Simulation summary

Within PBEsol ΔSCF on r²SCAN+rVV10 geometries, a C atom (in C2H6N; bonded to 3 H and N; one of 2 alike) of the adsorbed product of the step Ta(NMe2)5 → Ta(NMe2)4* + NMe2* on clean amorphous InGaZnO4 surface (coverage 0.86 per nm²) (remark: its lab check passed, but had no case like this; one small patch, and a learned potential made the glass; the product may have lower forms) is found to have a C 1s binding energy (referenced to the vacuum level of the adsorbate-free surface, calibrated to one measured line) of 291.00 eV.
A C atom (in CH3O; bonded to 3 H and O) of reacted SiMe3(OMe) (split into C3H9Si (on O) and CH3O (on Mo)) on Mo(110), with half a layer of O in threefold hollows (2×1) (coverage 0.89 per nm²) was studied in r²SCAN ΔSCF on r²SCAN+rVV10 geometries (remark: its lab check passed, but had no case like this; other products may be lower), where its C 1s BE (vs. EF, one-point calibration to experiment) equals 286.18 eV.
A C atom (in a molecule with no bond to the surface; bonded to 2 H and 2 C; C-C 1.52 to 1.53 Å) of intact adsorbed BuPO3H2 on α-cristobalite SiO2 (101) with silanol number αOH = 4.9 nm⁻² (single silanols) (coverage 0.61 per nm²) was studied in HSE06 ΔSCF on r²SCAN+rVV10 geometries (remark: its lab check passed, but had no case like this), where its C 1s binding energy (referenced to the vacuum level of the adsorbate-free surface, calibrated to one measured line) equals 290.38 eV.
Within RPBE ΔSCF on r²SCAN+rVV10 geometries, a C atom (in C6H13S; bonded to 2 H, C and S) of reacted HexSH (split into C6H13S (on Ru) and H (on Ru)) on bare Ru(0001) (coverage 0.99 per nm²) (remark: its lab check passed, but had no case like this; other products may be lower) is found to have a C 1s BE (vs. EF, one-point calibration to experiment) of 284.86 eV.
A C atom (in C5H3F6O2; bonded to 3 F and C; one of 2 alike) of reacted hexafluoroacetylacetone (enol) (turned into C5H3F6O2 (with H from the slab, on Si)) on Si(111) slab with every first-layer Si singly terminated by H (coverage 0.87 per nm²) was studied in r²SCAN ΔSCF on r²SCAN+rVV10 geometries (remark: its lab check passed, but had no case like this; other products may be lower; less sure, as electrons probably drifted into a level that the hole pulls down), where its C 1s binding energy (referenced to the vacuum level of the adsorbate-free surface, calibrated to one measured line) equals 297.05 eV.
Within HSE06 ΔSCF on r²SCAN+rVV10 geometries, a C atom (bonded to 2 H, C and S) of intact adsorbed EtSH on amorphous HfO2 with 6.7 OH per nm² (coverage 0.84 per nm²) (remark: its lab check passed, but had no case like this; one small patch, and a learned potential made the glass) is found to have a C 1s binding energy (referenced to the vacuum level of the adsorbate-free surface, calibrated to one measured line) of 290.47 eV.
Within r²SCAN ΔSCF on r²SCAN+rVV10 geometries, a C atom (in C8H13Pt; bonded to H and 2 C) of reacted Pt(MeCp)Me3 (split into C8H13Pt (on W) and CH3 (on W)) on clean W(110) surface (coverage 0.88 per nm²) (remark: its lab check passed, but had no case like this; other products may be lower) is found to have a C 1s BE (vs. EF, one-point calibration to experiment) of 283.61 eV.
A C atom (bonded to 3 H and O; one of 4 alike) of intact adsorbed Hf(OMe)4 on amorphous Si3N4 with 4.3 NH2 and 4.3 NH per nm² (coverage 0.86 per nm²) was studied in PBEsol ΔSCF on r²SCAN+rVV10 geometries (remark: its lab check passed, but had no case like this; one small patch, and a learned potential made the glass; the surface is metastable, as it has a lower form), where its C 1s binding energy (referenced to the vacuum level of the adsorbate-free surface, calibrated to one measured line) equals 290.45 eV.
A C atom (bonded to 3 H and C; one of 3 alike) of intact adsorbed GaEt3 on TiN(111), with a full layer of O in the places of the next N, and H on one O in three (coverage 1.08 per nm²) was studied in r²SCAN ΔSCF on r²SCAN+rVV10 geometries (remark: its lab check passed, but had no case like this; an idealized termination; the hole is probably overscreened in this small cell), where its C 1s BE (vs. EF, one-point calibration to experiment) equals 284.96 eV.
A C atom (bonded to H, 2 C and Ru; one of 10 alike) of gaseous bis(cyclopentadienyl)ruthenium (RuCp2) (isolated molecule) was studied in PBEsol ΔSCF on r²SCAN+rVV10 geometries (remark: its lab check passed, but lacked some of these elements), where its binding energy Eb of the carbon 1s level with respect to the vacuum level on a scale anchored to one measured peak equals 290.22 eV and its EB(C 1s) − EB(C 1s of C bonded to 4 H in gas-phase CH4) equals -0.62 eV.
A C atom (in C5HF6O2; bonded to 3 F and C; one of 2 alike) of reacted hexafluoroacetylacetone (enol) (split into C5HF6O2 (on Zr) and H (on O)) on bare (-111) surface of monoclinic ZrO2 (coverage 0.75 per nm²) was studied in HSE06 ΔSCF on r²SCAN+rVV10 geometries (remark: its lab check passed, but had no case like this; other products may be lower), where its C 1s binding energy (referenced to the vacuum level of the adsorbate-free surface, calibrated to one measured line) equals 298.04 eV.
Within PBEsol ΔSCF on r²SCAN+rVV10 geometries, a C atom (bonded to 3 H and C; C-C 1.55 Å; one of 3 alike) of intact adsorbed W(NtBu)2(NMe2)2 on bare α-Al2O3(0001) (coverage 0.73 per nm²) (remark: its lab check passed, but had no case like this) is found to have a C 1s binding energy (referenced to the vacuum level of the adsorbate-free surface, calibrated to one measured line) of 290.73 eV.